First-principles data

hexagonal TiB2, Bi at infinite dilution by DFT (r2SCAN) → heat of solution of Bi 7.62 eV, heat of solution of Bi at saturation 7.62 eV, change of volume by one atom of Bi 14.0 Å³
ZnSnSbP in Cc, No. 9 by derived from HSE06, and from the study of doping limits (r²SCAN+rVV10, against HSE06's band edges) → span between the two doping limits 0.97 eV
YZnSn in P63/mmc, (10-14) surface by DFT (r2SCAN) → surface energy 1.0 J/m2
Li2Si3O7 in Pbcm, No. 57 by DFT (r2SCAN) → bulk modulus 75 GPa
La4YN5 in I4/m, No. 87 by DFT (r2SCAN) → energy of formation -1.6 eV/atom
NaCuHfSe3 in Pnma, No. 62, V_Cu^{×} by DFT (r2SCAN) → change of the net moment by a vacancy 0.00 μB
Ca6Hg5Tl in Immm by r²SCAN+rVV10 → bulk modulus 44 GPa
ordered Ge0.25Si0.75O2 in Immm, No. 71 by an optimally tuned hybrid with spin-orbit coupling → computed band gap 7.6 eV
chalcopyrite Ga0.5Al0.5P (110) by DFT (r2SCAN) → surface energy 1.0 J/m2
Ag24NbSb7S32 in Cm, No. 8 by r²SCANh → density 4.90 g/cm³, energy above competing phases 1 meV/atom
Sr3Al2O6 in R-3, No. 148 by G₀W₀@r²SCAN (with r²SCAN's spin-orbit coupling added) → computed least direct gap by G0W0 with spin-orbit coupling 5.99 eV, computed excess of the least direct gap over the band gap by G0W0 with spin-orbit coupling 0.03 eV
Sc2CuSb4 in P-4m2, No. 115 by DFT (r2SCAN) → density 6.57 g/cm³, energy above competing phases 71 meV/atom, cohesive energy 3.73 eV/atom, states at Fermi level 0.37 per eV per atom